Calculated properties

[r2SCAN+SOC] Nb3WTi2C6 in P-3m1: E_f = -0.68 eV atom⁻¹
[HSE06] Y2Hg2In in P4/mbm (remark: doubtful: it includes the strain energy of another functional's geometry): E_f = -0.58 eV atom⁻¹
[r2SCAN] Ni2Cu2Sn3 in Amm2: E_f = 0.11 eV atom⁻¹
[BEEF-vdW] Fe2Co3Ge in P-3m1: E_f = -0.13 eV atom⁻¹
[RPA@r2SCAN] NbPt in P4/nmm: E_f = -0.58 eV atom⁻¹
[PET-OMat-S (machine-learned potential)] SrZn2Sn2 in P2_1/m: E_f = -0.37 eV atom⁻¹
[PET-OMat-S (machine-learned potential)] RuAsS in P2_1: E_f = -0.49 eV atom⁻¹
[PBEsol] CoNiPt2 in P-6m2 (remark: doubtful: two programs disagree under PBEsol): E_f = -0.01 eV atom⁻¹